Computed values

[TaF2(OH)4]⁻ in aqueous solution, octahedral, spin multiplicity 1
functional: ωB97M-V/SMD//B3LYP-D4 with no outer waters
E_HOMO: -10.640 eV
energy of the lowest unoccupied molecular orbital (which may be diffuse): 0.866 eV
gas-to-solution transfer energy (continuum solvent model): -301.8 kJ/mol
dipole moment relative to the centre of mass: 7.47 D

reaction CH2C(CH)N* + O* → CHC(CH)N* + OH* on the Mo(111) surface
functional: optB88-vdW//rev-vdW-DF2
remark: not checked against measurements
reaction energy with each species adsorbed separately: 0.43 eV

clean silicon (001) 2×1 surface with one phosphorus atom just beneath the site, reaction SiH3CH3(g) → SiH2CH3* + H* (dissociative adsorption) at the two atoms of one dimer (bare Si and bare Si), surface cell area 2.36 nm²
functional: rev-vdW-DF2//r2SCAN+rVV10
remark: r2SCAN+rVV10 missed its lab check on barriers
activation energy from the adsorbed state: 0.33 eV
apparent activation energy (TS relative to the separated reactants): -0.12 eV
Ea,rev: 2.00 eV
overall barrier height, largest energy difference between any state and a later, higher one: 0.33 eV

pair of neutral F and Ir atoms in vacuum, lowest-lying state found, measured from the free-atom dissociation limit
functional: scalar-relativistic PBE0
remark: not checked against measurements
two-body interaction energy at 0.5 Å separation: 1021.7 eV
two-body interaction energy at 0.6 Å separation: 550.2 eV
two-body interaction energy at 0.7 Å separation: 305.0 eV

aqueous-phase Si-H cleavage reaction between HF and the Si(SiH3)(OH)2-H cluster representing silicon, 3 additional explicit water molecules, 1 M etchant, associative mechanism
functional: ωB97M-V/C-PCM//B3LYP-D4
remark: this method missed its lab check
ΔGRC relative to isolated reactants (T = 25 °C): 19.0 kJ/mol
G(TS1) − G(separated reactants) for Si–F bond formation with H transfer at 25 °C: 58.4 kJ/mol
free energy of the adduct intermediate relative to the isolated reactants at 25 °C: 51.0 kJ/mol
Gibbs free energy of TS2 (Si–H bond cleavage with H transfer) relative to the separated reactants at 25 °C: 66.1 kJ/mol
Gibbs free energy of the product complex relative to the separated reactants at 25 °C: -97.1 kJ/mol

the reaction CCHCHCHCO* + O* → CCHCCHCO* + OH* on Co(0001)
functional: rev-vdW-DF2
remark: this method missed its lab check
barrier height from the separately adsorbed reactants: 1.40 eV

Ge (space group Fd-3m), recoiling Ge atom, bonded to 4 Ge, 144-atom cell at 0 K, kicked along [-1 -0.32 -0.49], 54° from pointing at a bonded neighbour, on a line that passes 0.6 Å from the Ge atom 4.7 Å ahead, one trajectory after a recoil of 14.3 eV
functional: RPBE on r2SCAN geometries
remark: not checked against measurements
trajectory maximum of E_pot − E_pot(perfect crystal): 10.38 eV

monoclinic ZrO2, hydrogen in an interstitial position, spin magnetic moments of 1 and 0 μB in charge states 0 and -1, respectively, metastable in charge state -1
functional: HSE06 + one-dimensional multiphonon theory
remark: one charge is never the lowest (negative U); a lower electronic state was found; near or past the s-wave limit, so it only shows fast capture; such values missed their lab check badly, and real capture can be far faster
electron capture cross section by direct multiphonon emission at room temperature for the defect in charge state 0: 1.4e-15 cm²
electron capture cross section by direct multiphonon emission at 150 K for the defect in charge state 0: 4.7e-16 cm²
electron capture cross section by direct multiphonon emission at 450 K for the defect in charge state 0: 2.8e-15 cm²
Cn (300 K, direct multiphonon capture, defect charge q = 0 before capture): 9.4e-09 cm³/s
local Arrhenius activation energy of the electron-capture cross-section σn at about 300 K, trap charge 0 before capture: 0.05 eV

bare TiN(100), reaction Mo(PhEt)2 → C16H19Mo* + H* (by C-H scission, on the surface's metal atoms; Mo(PhEt)2 = bis(ethylbenzene)molybdenum) at a full inhibitor layer of butylphosphonic acid (bound by BuPO3H2 → PC4H10O3* + ½ H2; 5.6 per nm²), less one molecule per cell,, 1.78 nm² cell
functional: optB88-vdW//r2SCAN+rVV10
remark: not checked against measurements; from a constrained structure, not a true saddle
apparent barrier (transition state vs. separated reactants): 2.56 eV
ETS(inhibited) − ETS(uninhibited), each at its best site: 2.67 eV

bare a-InGaZnO4, C atom (bonded to 3 H and N; one of 6 alike) of intact adsorbed SiH(NMe2)3, adsorbate coverage of 0.86 per nm²
functional: r2SCAN ΔSCF on r2SCAN+rVV10 geometries
remark: not checked against measurements; one small patch, and a learned potential made the glass; at best metastable, as a reacted form is lower; a bond of the surface opens
C 1s core-level shift (CLS) referenced to C with 3 H and one N as bonded neighbors in the free tris(dimethylamino)silane (3DMAS) molecule: 0.29 eV
ΔBE_initial(C 1s) vs. C bonded to 3 H and N in SiH(NMe2)3(g): 1.50 eV
final-state (screening) part of the C 1s shift (relative to C bonded to 3 H and N in gaseous SiH(NMe2)3): -1.21 eV

amorphous oxide of In and Ga in the atomic ratio 1:5, Ga atom (neighbours O at 1.84, 1.89, 1.96, 2.00 and 2.03 Å; nearest metal Ga at 3.07 Å; 2.43 Å from the defect) at interstitial H (charge +1; as a hydroxyl; nearest metals Ga at 2.3 Å, Ga at 2.4 Å, Ga at 2.5 Å, Ga at 2.8 Å and Ga at 3.4 Å)
functional: HSE06 on r2SCAN geometries
remark: such values missed their lab check; a learned potential made the glass; includes a lasting rearrangement of the glass
⁷¹Ga quadrupole coupling C_Q (eQV_zz/h): -18.6 MHz
electric-field-gradient (EFG) asymmetry η: 0.64

gaseous GaF2Cl
functional: ωB97M-V//r2SCAN+rVV10
remark: only r2SCAN+rVV10 has a lab check's verdict
energy change on forming the dimer from two monomers, per dimer: -1.74 eV

β-Si3N4(0001) with 6.0 × 10¹⁴ cm⁻² OH and 6.0 × 10¹⁴ cm⁻² NH, reaction O-H* + MoF6 → O-MoF5* + HF, 1.50 nm² surface unit cell, gas-phase pressure of 10 Pa
functional: transition-state theory on optB88-vdW//r2SCAN+rVV10
remark: r2SCAN+rVV10 missed its lab check on sticking probabilities; includes a surface proton's move; the slab has a lower form
Arrhenius activation energy Ea with the adsorbed state as initial state, T = 250 °C: 1.01 eV
log10(k/s⁻¹) from the adsorbed state at 250 °C: 3.5

cleavage of chlorine from surface-bound TiCl2, with TiCl and Cl both staying adsorbed, on C54-TiSi2(111) terminated by silicon
functional: r2SCAN+rVV10//rev-vdW-DF2
remark: the same calculation in rev-vdW-DF2 missed its lab check
activation barrier relative to the adsorbed reactant: 0.49 eV

amorphous HfO2 with 6.7 OH per nm², etch step *Hf + *OH + HBr(g) → *Hf-Br + H2O(g) (HBr turning OH into H2O), 1.19 nm² cell
functional: RPBE//r2SCAN+rVV10
remark: not checked against measurements; one patch of a glass that a learned potential made
adsorption energy before reaction (negative if bound): 0.07 eV
ΔE (separated reactants → separated products): -0.44 eV
ΔE (separated reactants → separated products, best site): -0.66 eV
energy of the adsorbed products relative to the separated reactants, before desorption: -0.39 eV
desorption energy of the volatile product: -0.05 eV

rutile TiO2 with 2 Sr for Ti and 2 O vacancies in 8 formula units, lowest arrangement found, stress-free, space group P1, the ideal rutile cell's axes a ≤ b, single domain at 0 K and fixed strain
functional: PBEsol
remark: the same calculation in r2SCAN+rVV10 missed its lab check; the rutile cell is probably only metastable; the rutile cell is partly reconstructed; functionals give different forms of the rutile cell; undoped rutile TiO2 comes out much too soft
mean static dielectric constant ε0: 20.3
εs along a: 18.4
static dielectric constant along b: 18.7
c-axis static κ: 23.7